Calculated properties

the reaction MoOCl4* → MoCl4* + O* on Si-terminated tetragonal MoSi2(112) precovered with 6.5 CH3 per nm², 1.24 nm² cell by rev-vdW-DF2 (remark: this method missed its lab check on clean surfaces' barriers; the layer has a lower arrangement that the search missed; the saddle has no imaginary mode on a rigid slab; the surface itself rearranges; the layer rearranges into a higher form than its reference, and a lower one may exist; may include a further rebuilding of the surface; any barrier to entering the layer is left out) → ETS relative to the gas-phase reactant 0.05 eV
CH₃OH(ads) → CH₂OH(ads) + H(ads) on Ru(0001) at a CH₂CHCH₂ precoverage of 2.9 nm⁻², periodic surface cell of 1.02 square nanometres by rev-vdW-DF2 (remark: this method missed its lab check on clean surfaces' barriers; any barrier to entering the layer is left out) → ETS relative to the gas-phase reactant 0.24 eV